ZrNb5N6 in R32 (+4.5% biaxial strain in the (10-10) plane, other dimensions held) was studied in GGA-PBE (remark: doubtful: the average over energy may be far from the value at the Fermi level itself, and can even change the other way), where its DOS near E_F (about ±0.4 eV) equals 0.316 states/eV per atom. Within GGA-PBE, orthorhombic TaWMo2Se8 in Pmm2, #25 (+3% (010) biaxial strain) (remark: doubtful) is found to have a DOS near E_F (about ±0.4 eV) of 0.259 states/eV per atom. Within GGA-PBE, hexagonal Mg5Co9P7 in P-6, #174 (under uniaxial strain of +2% in the [0001] direction) is found to have a DOS near E_F (about ±0.4 eV) of 0.686 states/eV per atom, an E_strained − E_unstrained of 2.465 meV/atom and a tension-positive uniaxial stress of 2.827 GPa. Within GGA-PBE, Cr5Te8 in C2/m (+2% biaxial strain in the (001) plane, other dimensions held) is found to have a DOS near E_F (about ±0.4 eV) of 0.336 states/eV per atom, a spin polarization ratio near the Fermi energy of 18.12 % and a largest atomic spin magnetic moment of 3.369 μ_B. Within GGA-PBEsol, monoclinic Ni5Ge3 in C2/c, #15 (at 20 GPa) is found to have a DOS near E_F (about ±0.4 eV) of 0.485 states/eV per atom. Au2CuIn in P3m1 was studied in r²SCAN, where its DOS near E_F (about ±0.4 eV) equals 0.290 states/eV per atom. Within GGA-PBE, trigonal Ge2SbGaTe5 in P3m1, #156 (P3m1 atomic arrangement with 10% mixed pairs) is found to have a DOS near E_F (about ±0.4 eV) of 0.343 states/eV per atom. Ta2Mo2S7Se in P3m1 (+1.5% biaxial strain in the (0001) plane, other dimensions held) was studied in PBE+D3(BJ) (remark: doubtful), where its DOS near E_F (about ±0.4 eV) equals 0.329 states/eV per atom. Within r²SCAN, orthorhombic Ti3CN2 in Cmcm, #63 is found to have a DOS near E_F (about ±0.4 eV) of 0.344 states/eV per atom and a ΔE vs. Cmmm order of -2.198 meV/atom. Within GGA-PBE, trigonal Ta4WVC6 in P3m1, #156 is found to have a DOS near E_F (about ±0.4 eV) of 0.383 states/eV per atom. Within LAK, trigonal Au2In6Sn in P-3m1, #164 (remark: doubtful) is found to have a DOS near E_F (about ±0.4 eV) of 0.296 states/eV per atom. orthorhombic Ta5NbC6 in Pmmm, #47 was studied in DFT-LDA, where its DOS near E_F (about ±0.4 eV) equals 0.311 states/eV per atom. Within GGA-PBEsol, thiospinel Co3S4 is found to have a DOS near E_F (about ±0.4 eV) of 0.610 states/eV per atom. Within GGA-PBE, orthorhombic HfW3S4O4 in Cmmm, #65 (under biaxial strain of +1.5% in the (001) plane, other dimensions fixed) is found to have a DOS near E_F (about ±0.4 eV) of 0.406 states/eV per atom, an E_strained − E_unstrained of 8.325 meV/atom and a mean in-plane stress (negative in compression) of 5.899 GPa. tetragonal Ba3Zr2Te7 in I4/mmm, #139 was studied in LAK, where its DOS near E_F (about ±0.4 eV) equals 0.138 states/eV per atom. Within GGA-PBE, Mo4Se3Te5 in Pm (+1% biaxial strain in the (001) plane) is found to have a DOS near E_F (about ±0.4 eV) of 0.352 states/eV per atom. monoclinic In3Hg5O4 in C2/m, #12 (at 5 GPa) was studied in GGA-PBE, where its DOS near E_F (about ±0.4 eV) equals 0.322 states/eV per atom. Within GFN1-xTB (tight binding), monoclinic NbTi3O8 in P2/m, #10 (+1% (010) biaxial strain) is found to have a DOS near E_F (about ±0.4 eV) of 0.297 states/eV per atom, an E_strained − E_unstrained of 1.070 meV/atom and a mean in-plane stress (negative in compression) of 2.122 GPa. Within GGA-PBEsol, rhombohedral ZrTa4W3C8 in R3m, #160 (-2.4% (0001) biaxial strain) is found to have a DOS near E_F (about ±0.4 eV) of 0.359 states/eV per atom and a mean in-plane stress (negative in compression) of -14.93 GPa. MnZn3 in P4/mmm (+0.8% biaxial strain in the (001) plane) was studied in DFT-LDA, where its DOS near E_F (about ±0.4 eV) equals 0.388 states/eV per atom, its largest atomic spin magnetic moment equals 2.940 μ_B, its E_strained − E_unstrained equals 0.758 meV/atom and its mean in-plane stress (negative in compression) equals 1.167 GPa. Experimentally, unstrained MnZn3 (α) has an ordered moment of 2.5 μB (for Mn, neutron diffraction). Within GGA-PBE, cubic NaO in Pm-3m, #221 is found to have a DOS near E_F (about ±0.4 eV) of 1.169 states/eV per atom and an energy relative to the P-62m phase of 460.7 meV/atom. rhombohedral CoO in R-3m, #166 was studied in r²SCAN, where its DOS near E_F (about ±0.4 eV) equals 0.675 states/eV per atom and its largest atomic spin magnetic moment equals 2.510 μ_B. In the lab, CoO (NaCl type, Fm-3m) shows an ordered moment of 3.8 μB (for Co, extrapolated to 0 K). orthorhombic Al2Nb in Fddd, #70 was studied in GGA-PBE, where its DOS near E_F (about ±0.4 eV) equals 0.558 states/eV per atom. Within GGA-PBEsol, rhombohedral Li4Fe3CoSe8 in R-3m, #166 (remark: doubtful) is found to have a DOS near E_F (about ±0.4 eV) of 0.661 states/eV per atom. hexagonal Zr3Al3C5 in P6_3/mmc, #194 (using the Ti3Al3C5 cell parameters) was studied in GGA-PBE, where its DOS near E_F (about ±0.4 eV) equals 0.085 states/eV per atom. Within GFN1-xTB (tight binding), orthorhombic WS2 in Pnma, #62 is found to have a DOS near E_F (about ±0.4 eV) of 0.546 states/eV per atom and an energy relative to the P42/mnm phase of 94.40 meV/atom. monoclinic Hf5N5O2 in C2/m, #12 (-1.5% [010] uniaxial strain, lateral dimensions fixed) was studied in vdW-DF2, where its DOS near E_F (about ±0.4 eV) equals 0.114 states/eV per atom, its E_strained − E_unstrained equals 4.467 meV/atom and its tension-positive uniaxial stress equals -7.552 GPa. monoclinic TiRu2IrO8 in P2/m, #10 (+1.6% [100] uniaxial strain, lateral dimensions fixed) was studied in GGA-PBE, where its DOS near E_F (about ±0.4 eV) equals 0.615 states/eV per atom, its E_strained − E_unstrained equals 2.211 meV/atom and its tension-positive uniaxial stress equals 4.468 GPa. Si3C2Ge in Pmm2 was studied in PBE+D3(BJ), where its DOS near E_F (about ±0.4 eV) equals 0.136 states/eV per atom. Within GGA-PBE, hexagonal La7Ni3 in P6_3mc, #186 (+1% (10-10) biaxial strain) is found to have a DOS near E_F (about ±0.4 eV) of 1.175 states/eV per atom, an E_strained − E_unstrained of 0.902 meV/atom and a mean in-plane stress (negative in compression) of 0.574 GPa. Within GGA-PBEsol, cubic Fe3NiSi in P2_13, #198 (under biaxial strain of +3.6% in the (001) plane, other dimensions fixed) is found to have a DOS near E_F (about ±0.4 eV) of 0.928 states/eV per atom, a spin polarization ratio near the Fermi energy of -33.44 %, a largest atomic spin magnetic moment of 2.350 μ_B and a mean in-plane stress (negative in compression) of 13.38 GPa. rhombohedral ScTiN2 in R-3m, #166 was studied in GGA-PBEsol, where its DOS near E_F (about ±0.4 eV) equals 0.308 states/eV per atom and its ΔE vs. P3m1 order equals -4.773 meV/atom.